an α-In2Se3-type monolayer of In2S3 (at -1% biaxial strain, in a form with sixfold metals and the middle anion moved towards a lower metal, on the polar form's lattice) was studied in DFT (r2SCAN) (remark: not checked against measurements), where its ΔE_tot w.r.t. the polar polymorph equals -8.83 meV per 5-atom cell.